DFT-r2SCAN run on Mn3TiN3 (Pm-3m) finished: crystallographic density D_x = 5.89 g/cm³, formation energy with respect to competing phases = 60 meV/atom, energy of cohesion = 5.02 eV/atom, density of states at the Fermi level = 0.39 per eV per atom
DFT-r2SCAN run on Al3HfSi (Cmcm) finished: crystallographic density D_x = 5.49 g/cm³, formation energy with respect to competing phases = 45 meV/atom, energy of cohesion = 4.67 eV/atom, density of states at the Fermi level = 0.25 per eV per atom
DFT-r2SCAN run on Mo9V4N14 (P6_3/m) finished: ΔE_f = -0.76 eV/atom
r²SCAN+DMFT at 600 K run on ScMo2B3O9 (P-3c1), double counting: following, bands: r2scan, kelvin: 600 finished: relative DMFT spectral weight of the magnetic ions at the poorer gap edge (taken as 0 for no gap or a gap set by a wide band) = 80 %
DFT-r2SCAN run on RuCrSmSrO6 (P2_1) finished: crystallographic density D_x = 6.91 g/cm³, formation energy with respect to competing phases = 37 meV/atom
DFT-r2SCAN run on Ni6Bi4O19 (I23) finished: magnetic moment per atom = 0.07 μB/atom
r²SCAN+rVV10 run on SnGaAg3O5 (P31m) finished: ΔE_f = -1.17 eV/atom
DFT-r2SCAN run on RuZnY2O6 (P2_1/c) finished: highest magnetic moment on any atom = 1.10 μB, μ_0M_s = 0.00 T, energy of the lowest non-ferromagnetic order relative to the ferromagnetic state = -22 meV per magnetic atom